| crystal | case | functional | remark | result |
|---|---|---|---|---|
| pristine TiN(100) surface | reaction SiH(NMe2)3 → SiH(NMe2)2* + NMe2* (dissociative adsorption), A = 1.16 nm² per surface cell | r²SCAN+rVV10 | its electronic state is in doubt | Bader charge of reacting Ti (TS) 1.96 e; Bader charge of reacting Si (TS) 3.05 e |
| bare TiSi2 (C54) (001) | reaction HfCl4 → HfCl3* + Cl* at a full inhibitor layer of butanal (bound by butanal → C4H7O* + H*; 3.8 per nm²), less one molecule per cell,, A = 1.57 nm² per cell | r²SCAN+rVV10 | other bonds change too; the inhibitors move aside, over an unknown barrier; the slab has a lower form | q_Bader of the reacting Ti atom at the transition state 1.38 e; q_Bader of the reacting Hf atom at the transition state 2.27 e; q_Bader of the reacting Cl atom at the transition state -0.64 e |
| amorphous TiO2 with 4.1 OH per nm² | reaction MoCl5 → MoCl4* + Cl* at a full inhibitor layer of aniline (bound by aniline + OH* → C6H6N* + H2O; 2.7 per nm²), 1.46 nm² cell | r²SCAN+rVV10 | one patch of a glass that a learned potential made | q_Bader of the reacting Ti atom at the transition state 2.23 e; q_Bader of the reacting O atom at the transition state -1.15 e; q_Bader of the reacting Mo atom at the transition state 2.12 e; q_Bader of the reacting Cl atom at the transition state -0.57 e |
| Ru(0001), with a quarter layer of O in hcp hollows (2×2) | reaction Ti(NMe2)4 → Ti(NMe2)3* + NMe2* (dissociative adsorption), 1.01 nm² cell | r²SCAN+rVV10 | crowded by its periodic images; other bonds change too; the saddle covers only a later part of the step | Bader charge of reacting Ti (TS) 2.04 e; Bader charge of reacting N (TS) -1.06 e |
| β-Si3N4(0001) with surface group densities of 6.0 nm⁻² for NH2 and 6.0 nm⁻² for NH | etch step (*N)2(*NH)Ti(NH2) + HCl(g) → (*N)2(*NH)TiCl + NH3(g) (HCl replacing NH2; Ti in place of the reacting Si atom), simulation cell of 1.50 nm² | r²SCAN+rVV10 | the saddle covers only a later part of the step; charges from the smooth valence density | QTAIM charge of the reacting Ti atom in the transition state 2.08 e; QTAIM charge of the reacting N atom in the transition state -1.32 e; QTAIM charge of the reacting Cl atom in the transition state -0.75 e; QTAIM charge of the reacting H atom in the transition state 0.43 e |
| SrTiO3(001) (tetragonal phase, TiO2 termination, no adsorbates) | etch step Cl2(g) → Cl (on 1 O and 1 Ti) + Cl (on 1 Ti) (Cl2 breaking its Cl-Cl bond), surface area of 1.21 nm² per cell | r²SCAN+rVV10 | - | q_Bader(Ti, reacting atom) at the TS 2.30 e; q_Bader(O, reacting atom) at the TS -1.23 e |
| unpassivated W(110) surface | reaction Ti(NMe2)4 → Ti(NMe2)3* + NMe2* (dissociative adsorption), A = 1.13 nm² per surface cell | r²SCAN+rVV10 | - | Bader charge of reacting Ti (TS) 1.76 e; Bader charge of reacting N (TS) -1.22 e |
| α-cristobalite SiO2(101) at a single-silanol coverage of 4.9 groups/nm² | etch step (*O)3Ti(OH) + HF(g) → (*O)3TiF + H2O(g) (HF replacing OH; Ti in place of the reacting Si atom), simulation cell of 1.63 nm² | r²SCAN+rVV10 | the saddle covers only a later part of the step; charges from the smooth valence density | QTAIM charge of the reacting Ti atom in the transition state 2.34 e; QTAIM charge of the reacting O atom in the transition state -1.31 e; QTAIM charge of the reacting F atom in the transition state -0.66 e; QTAIM charge of the reacting H atom in the transition state 0.65 e |